DFT results

a regular Al-O bond near the interface of amorphous Al2O3 on bixbyite In2O3(001), 0.4 Å into the amorphous Al2O3 from interface 1, total charge 0, reaction: Al-O + H2O → Al-OH + H-O by DFT-r2SCAN (remark: one path at one site in one model; the bonds that change differ from those named; not checked against measurements) => barrier for the forward reaction 1.25 eV, back-reaction barrier, E_b,rev 0.94 eV, total-energy change from initial to final state 0.31 eV
threefold-coordinated Si atom bonded to two N and one O, close to the Si4O5N2/Si(001) interface, 1.9 Å into the amorphous Si4O5N2 from interface 1, total charge 0, reaction: Si-H + HCl → Si-Cl + H2 by r2SCAN+rVV10 (remark: one path at one site in one model; not checked against measurements) => barrier for the forward reaction 1.76 eV, back-reaction barrier, E_b,rev 2.06 eV, total-energy change from initial to final state -0.30 eV
a regular Hf-O bond near the interface of amorphous HfO2 on amorphous In2O3, 2.0 Å into the amorphous HfO2 from interface 1, total charge 0, reaction: Hf-O + H2 → Hf-H + H-O by RPBE (remark: one path at one site in one model; may include a change elsewhere in the stack; not checked against measurements) => barrier for the forward reaction 0.92 eV, back-reaction barrier, E_b,rev 0.52 eV, total-energy change from initial to final state 0.41 eV
an O vacancy near the interface of amorphous Al2O3 on amorphous InGa3Zn2O8, 4.9 Å into the amorphous InGa3Zn2O8 from interface 1, total charge 0, reaction: the O vacancy + H2 → 2 H on its cations by DFT-r2SCAN (remark: one path at one site in one model; not checked against measurements) => barrier for the forward reaction 0.81 eV, back-reaction barrier, E_b,rev 1.05 eV, total-energy change from initial to final state -0.24 eV
a regular Ge-Ge bond near the interface of nitrided GeO2 on Ge(001), 1.1 Å into the Ge from interface 2, total charge 0, reaction: Ge-Ge + H2 → Ge-H + H-Ge by r2SCAN+rVV10 (remark: one path at one site in one model; not checked against measurements) => barrier for the forward reaction 2.54 eV, back-reaction barrier, E_b,rev 1.74 eV, total-energy change from initial to final state 0.80 eV
a Si dangling bond (backed by two Si and one O) near the interface of HfO2/SiO2 on Si(001), 0.5 Å into the Si from interface 4, the lower (001) face of Si against SiO2, total charge 0, reaction: among the atoms of Si-H + HF, a step that breaks Si-H, O-H and Hf-F and forms Si-F, Hf-H and H-H by RPBE (remark: one path at one site in one model; a more direct path may be much lower; the start differs between HSE06 and r2SCAN; not checked against measurements) => barrier for the forward reaction 1.54 eV
As dangling bond with mixed Al/Ga/In back bonds (one of each) near the As-terminated In0.5Ga0.5As(001)/Al2O3 interface, 1.1 Å into the In0.5Ga0.5As from interface 1, the upper As-terminated (001) face of In0.5Ga0.5As against Al2O3, total charge -1, reaction: As-H + H in a bond of the channel → bare As + H2 by DFT-r2SCAN (remark: one path at one site in one model; the bonds that change differ from those named; the H2 is bound to the site; not checked against measurements) => barrier for the forward reaction 1.22 eV
O_3≡Si• defect near the interface of SiO2 on the polar faces of 4H-SiC, 4.6 Å into the amorphous SiO2 from interface 1, the Si face, (0001), of 4H-SiC against SiO2, total charge 0, reaction: Si• + H2 → Si-H + H by RPBE (remark: one path at one site in one model; the same calculation in HSE06 missed its lab check) => barrier for the forward reaction 0.57 eV, back-reaction barrier, E_b,rev 0.05 eV, total-energy change from initial to final state 0.51 eV
an O vacancy near the interface of amorphous Al2O3 on amorphous InGaZn4O7, 0.2 Å into the amorphous Al2O3 from interface 1, total charge +2, reaction: H in the O vacancy + H on a nearby anion → the vacancy + H2 by DFT-r2SCAN (remark: one path at one site in one model; not checked against measurements) => barrier for the forward reaction 1.43 eV, back-reaction barrier, E_b,rev 0.24 eV, total-energy change from initial to final state 1.19 eV
oxygen vacancy near the a-Al2O3/a-InGaZnO4 interface, 6.4 Å into the amorphous InGaZnO4 from interface 1, total charge +1, reaction: H in the O vacancy → the vacancy + H on a nearby anion by HISS (remark: one path at one site in one model; an end point may not be fully relaxed; may include a change elsewhere in the stack; the path dips below its start; not checked against measurements) => barrier for the forward reaction 1.22 eV
host Zn-O bond close to the interface of an amorphous SiO2 film on amorphous InGaZnO4, 0.6 Å into the amorphous SiO2 from interface 1, total charge 0, reaction: Zn-O + H2O → Zn-OH + H-O by RPBE (remark: one path at one site in one model; the bonds that change differ from those named; not checked against measurements) => barrier for the forward reaction 2.54 eV, back-reaction barrier, E_b,rev 0.18 eV, total-energy change from initial to final state 2.36 eV
O_3≡Si• defect near the SiO2/Si(001) interface (model 2), 2.6 Å into the amorphous SiO2 from interface 1, total charge 0, reaction: Si• + H2O → Si-OH + H by HISS (remark: one path at one site in one model; not checked against measurements) => barrier for the forward reaction 1.11 eV, back-reaction barrier, E_b,rev 1.59 eV, total-energy change from initial to final state -0.48 eV
oxygen vacancy near the a-HfO2/a-SiO2 interface, 1.5 Å into the amorphous SiO2 from interface 1, total charge +2, reaction: H in the O vacancy + H on a nearby anion → the vacancy + H2 by HISS (remark: one path at one site in one model; more than one step, with one saddle converged; the reactants have a lower arrangement; not checked against measurements) => barrier for the forward reaction 1.25 eV
a regular O atom near the interface of amorphous HfO2 on amorphous InGaZnO4, 6.4 Å into the amorphous InGaZnO4 from interface 1, total charge +1, reaction: O-H → H on another O, sought towards the channel's middle by DFT-HSE06 (remark: one path at one site in one model; not checked against measurements) => barrier for the forward reaction 0.03 eV, back-reaction barrier, E_b,rev 0.35 eV, total-energy change from initial to final state -0.32 eV
a Ge dangling bond (backed by two Si and one Ge) near the interface of SiO2 on relaxed Si0.5Ge0.5(001), 0.9 Å into the Si0.5Ge0.5 from interface 1, total charge +1, reaction: Ge-H + H on an anion → bare Ge + H2 by DFT-r2SCAN (remark: one path at one site in one model; the reactants have a lower arrangement; the same calculation in HSE06 missed its lab check) => barrier for the forward reaction 0.56 eV, total-energy change from initial to final state 0.04 eV
Si0.75Ge0.25(110)/SiO2 interface with Si0.75Ge0.25 pseudomorphically strained to Si, Si dangling bond (backed by three Si, a centre of the Pb family) near the interface, 0.9 Å into the Si0.75Ge0.25 from interface 1, total charge 0, reaction: Si• + HF → Si-F + H by DFT-HSE06 (remark: one path at one site in one model; the released atom ends up bonded, not free; not checked against measurements) => barrier for the forward reaction 1.06 eV, back-reaction barrier, E_b,rev 1.15 eV, total-energy change from initial to final state -0.09 eV
an In dangling bond (backed by two As and two O) near the interface of Al2O3 on In-terminated InAs(001), 1.0 Å into the InAs from interface 1, the upper cation-terminated (001) face of InAs against Al2O3, total charge 0, reaction: In• + H2 → In-H + H by DFT-HSE06 (remark: one path at one site in one model; the released atom ends up bonded, not free; may include a change elsewhere in the stack; a carrier stays in the bands, so the reacting atoms have another charge; not checked against measurements) => barrier for the forward reaction 1.81 eV, back-reaction barrier, E_b,rev 0.82 eV, total-energy change from initial to final state 0.99 eV
oxygen vacancy near the a-ZrO2/a-SiO2 interface, 1.2 Å into the amorphous ZrO2 from interface 1, total charge 0, reaction: the O vacancy + H2 → 2 H on its cations by RPBE (remark: one path at one site in one model; the bonds that change differ from those named; the H2 is bound to the site; may include a change elsewhere in the stack; not checked against measurements) => barrier for the forward reaction 0.15 eV, back-reaction barrier, E_b,rev 1.57 eV, total-energy change from initial to final state -1.42 eV
regular Ga-O bond near the interface of amorphous Al2O3 on β-Ga2O3(-201), 1.8 Å into the β-Ga2O3 from interface 1, total charge 0, reaction: Ga-O + H2 → Ga-H + H-O by DFT-HSE06 (remark: one path at one site in one model; the reactants have a lower arrangement; not checked against measurements) => barrier for the forward reaction 1.15 eV
threefold-coordinated Si with back bonds to one Ge, one O and one Si near the interface of HfO2/SiO2 on Si-strained Si0.75Ge0.25(001), 0.6 Å into the Si0.75Ge0.25 from interface 1, the upper (001) face of Si0.75Ge0.25 against SiO2, total charge +1, reaction: Si-H + H in a bond of the channel → bare Si + H2 by DFT-HSE06 (remark: one path at one site in one model; this method missed its lab check) => barrier for the forward reaction 0.85 eV, back-reaction barrier, E_b,rev 0.76 eV, total-energy change from initial to final state 0.10 eV
oxygen vacancy near the a-Al2O3/a-SiO2 interface, 0.6 Å into the amorphous Al2O3 from interface 1, total charge 0, reaction: the O vacancy + H2 → 2 H on its cations by DFT-r2SCAN (remark: one path at one site in one model; not checked against measurements) => barrier for the forward reaction 0.66 eV, back-reaction barrier, E_b,rev 1.82 eV, total-energy change from initial to final state -1.16 eV
regular O atom near the interface of amorphous SiO2 on β-Ga2O3(-201), 1.3 Å into the amorphous SiO2 from interface 2, total charge +1, reaction: among the atoms of O-H, a step that breaks Ga-O, Ga-O and O-H and forms O-H by DFT-HSE06 (remark: one path at one site in one model; a more direct path may be much lower; not checked against measurements) => barrier for the forward reaction 0.76 eV
normal O site near the interface of an amorphous HfO2 film on amorphous In3GaZn2O8, 0.1 Å into the amorphous HfO2 from interface 2, total charge +1, reaction: O-H → H on another O, sought towards the channel's middle by DFT-r2SCAN (remark: one path at one site in one model; may include a change elsewhere in the stack; not checked against measurements) => barrier for the forward reaction 0.35 eV, back-reaction barrier, E_b,rev 0.91 eV, total-energy change from initial to final state -0.55 eV
oxygen vacancy near the a-HfO2/a-InGa3Zn2O8 interface, 0.2 Å into the amorphous HfO2 from interface 1, total charge +1, reaction: H in the O vacancy → the vacancy + H on a nearby anion by DFT-HSE06 (remark: one path at one site in one model; not checked against measurements) => barrier for the forward reaction 1.03 eV, back-reaction barrier, E_b,rev 0.67 eV, total-energy change from initial to final state 0.37 eV
silicon dangling bond back-bonded to three nitrogen atoms near the interface of Si3N4 on polar GaN faces, 5.1 Å into the amorphous Si3N4 from interface 2, the N face, (000-1), of GaN against Si3N4, total charge 0, reaction: among the atoms of Si-H + NH3, a step that breaks Si-H, Si-H and N-H and forms Si-H, Si-H and H-N by DFT-HSE06 (remark: one path at one site in one model; a more direct path may be much lower; not checked against measurements) => barrier for the forward reaction 1.87 eV, back-reaction barrier, E_b,rev 1.87 eV
Al3≡N• dangling bond near the Al2O3/Al0.25Ga0.75N(0001) interface, 1.1 Å into the Al0.25Ga0.75N from interface 2, the N face, (000-1), of Al0.25Ga0.75N against Al2O3, total charge +1, reaction: among the atoms of N-H + H on an anion, a step that breaks N-H, Al-O and O-H and forms N-H and O-H by DFT-HSE06 (remark: one path at one site in one model; a more direct path may be much lower; not checked against measurements) => barrier for the forward reaction 2.02 eV, back-reaction barrier, E_b,rev 1.08 eV
oxygen vacancy near the a-ZrO2/a-Al2O3 interface, 5.4 Å into the amorphous ZrO2 from interface 1, total charge +1, reaction: H in the O vacancy → the vacancy + H on a nearby anion by HISS (remark: one path at one site in one model; not checked against measurements) => barrier for the forward reaction 2.34 eV, back-reaction barrier, E_b,rev 0.20 eV, total-energy change from initial to final state 2.14 eV
an N dangling bond (backed by two Ga and one Al) near the interface of Si3N4 on the polar faces of Al0.25Ga0.75N, 1.0 Å into the Al0.25Ga0.75N from interface 2, the N face, (000-1), of Al0.25Ga0.75N against Si3N4, total charge 0, reaction: N• + H2 → N-H + H by HISS (remark: one path at one site in one model; the dangling bond's spin starts on another atom; the bonds that change differ from those named; the released atom ends up bonded, not free; an end point may not be fully relaxed; more than one step, with one saddle converged; the path dips below its start; not checked against measurements) => barrier for the forward reaction 0.22 eV
Ga3≡N• dangling bond near the Al2O3/GaN(0001) interface, 1.1 Å into the GaN from interface 2, the N face, (000-1), of GaN against Al2O3, total charge 0, reaction: N-H + H′2 → N-H′ + HH′ by DFT-HSE06 (remark: one path at one site in one model; not checked against measurements) => barrier for the forward reaction 1.89 eV, back-reaction barrier, E_b,rev 1.89 eV, total-energy change from initial to final state 0.00 eV
O vacancy near the interface of SiO2 on the polar faces of GaN, 0.7 Å into the amorphous SiO2 from interface 1, the Ga face, (0001), of GaN against SiO2, total charge +1, reaction: H in the O vacancy → the vacancy + H on a nearby anion by DFT-HSE06 (remark: one path at one site in one model; not checked against measurements) => barrier for the forward reaction 2.27 eV, back-reaction barrier, E_b,rev 1.69 eV, total-energy change from initial to final state 0.58 eV
dangling bond of Si3≡Si• type near the Si(001)/Al2O3 interface, 0.5 Å into the Si from interface 2, the lower (001) face of Si against Al2O3, total charge 0, reaction: Si• + H2O → Si-OH + H by HISS (remark: one path at one site in one model; the released atom ends up bonded, not free; an end point may not be fully relaxed; the path dips below its start; not checked against measurements) => barrier for the forward reaction 1.01 eV